{"formula": "Ba2MgO2Cl2", "sg": "I4/mmm", "xc": "r²SCAN", "formation energy from the elements [eV atom⁻¹]": -2.89}
{"formula": "KAgHgGeS4", "sg": "I-4", "xc": "r²SCAN", "formation energy from the elements [eV atom⁻¹]": -0.60}
{"formula": "Zr5N6", "sg": "R-3m", "xc": "r²SCAN", "formation energy from the elements [eV atom⁻¹]": -1.74}
{"formula": "Zr14Nb3C16O2", "sg": "P-3m1", "xc": "r²SCAN", "formation energy from the elements [eV atom⁻¹]": -1.15}
{"formula": "NaSnP", "sg": "R-3m", "xc": "r2SCAN+rVV10", "formation energy from the elements [eV atom⁻¹]": -0.39}
{"formula": "HfTi2Nb2C4As", "sg": "R-3m", "xc": "r²SCAN", "formation energy from the elements [eV atom⁻¹]": -0.93}
{"formula": "brianite (Na2CaMg(PO4)2)", "xc": "r²SCAN", "formation energy from the elements [eV atom⁻¹]": -2.79}
{"formula": "GaCr3O6", "sg": "I41/amd", "xc": "HSE06", "formation energy from the elements [eV atom⁻¹]": -2.23}
{"formula": "Ti8C2N5", "sg": "Immm", "xc": "r²SCAN", "formation energy from the elements [eV atom⁻¹]": -1.64}
{"formula": "Mg3Co2O6", "sg": "C2/m", "xc": "r2SCAN+U", "formation energy from the elements [eV atom⁻¹]": -2.11}
{"formula": "Cs2Ag7Cd8", "sg": "P-3", "xc": "r2SCAN+rVV10", "formation energy from the elements [eV atom⁻¹]": -0.03}
{"formula": "AlTiO3F", "sg": "P42/m", "xc": "r²SCAN", "formation energy from the elements [eV atom⁻¹]": -3.38}
{"formula": "RbBa2La5Cu10Au2", "sg": "R-3m", "xc": "r²SCAN", "formation energy from the elements [eV atom⁻¹]": -0.27}
{"formula": "Rb2AsP2", "sg": "Fmmm", "xc": "r2SCAN+rVV10", "formation energy from the elements [eV atom⁻¹]": -0.54}
{"formula": "Sc4MgRu6As6", "sg": "Im-3m", "xc": "r²SCAN", "formation energy from the elements [eV atom⁻¹]": -0.81}
{"formula": "CaUO4", "sg": "R-3m", "xc": "HSE06", "formation energy from the elements [eV atom⁻¹]": -3.38, "measured": "formation enthalpy -1998.3 kJ/mol (298 K)"}
{"formula": "Mn3MoO6", "sg": "R3", "xc": "HSE06", "formation energy from the elements [eV atom⁻¹]": -1.94}
{"formula": "Cu4Ga3AlTe8", "sg": "P-4", "xc": "r2SCAN+rVV10", "formation energy from the elements [eV atom⁻¹]": -0.34}
{"formula": "NbP", "sg": "I41md", "xc": "r²SCAN", "formation energy from the elements [eV atom⁻¹]": -1.11}
{"formula": "NiPtP4", "sg": "P-1", "xc": "r2SCAN+D4", "formation energy from the elements [eV atom⁻¹]": -0.56}
{"formula": "TlCd15Be4S20", "sg": "P1", "xc": "r2SCANh", "formation energy from the elements [eV atom⁻¹]": -0.85}
{"formula": "YHfN2", "sg": "P63/mmc", "xc": "r²SCAN", "formation energy from the elements [eV atom⁻¹]": -1.87}
{"formula": "V2AlB6", "sg": "R3m", "xc": "r²SCAN", "formation energy from the elements [eV atom⁻¹]": -0.46}
{"formula": "V3Ge2C2", "sg": "R-3m", "xc": "r²SCAN", "formation energy from the elements [eV atom⁻¹]": -0.39}
{"formula": "NaInTe2", "sg": "I4/mcm", "xc": "r2SCAN+rVV10", "formation energy from the elements [eV atom⁻¹]": -0.73}
{"formula": "Lu17Al15O48", "sg": "P-1", "xc": "HSEsol", "formation energy from the elements [eV atom⁻¹]": -3.55}
{"formula": "RbHfAsS", "sg": "P21/c", "xc": "r²SCAN", "formation energy from the elements [eV atom⁻¹]": -1.33}
{"formula": "ordered Cs2Li2CuGaSe2.5S1.5", "sg": "P2", "xc": "r²SCAN", "formation energy from the elements [eV atom⁻¹]": -1.19}
{"formula": "Tc36C17O", "sg": "P-6m2", "case": "no spin", "xc": "r²SCAN", "formation energy from the elements [eV atom⁻¹]": -0.11}
{"formula": "Ni8Sn4AsTe7", "sg": "P63mc", "xc": "r²SCAN", "formation energy from the elements [eV atom⁻¹]": -0.23}
{"formula": "Ho3Er2Se6", "sg": "C2/m", "xc": "r2SCAN+rVV10", "formation energy from the elements [eV atom⁻¹]": -2.15}
{"formula": "NaAgF4", "sg": "I4/mcm", "xc": "r2SCAN+rVV10", "formation energy from the elements [eV atom⁻¹]": -1.93}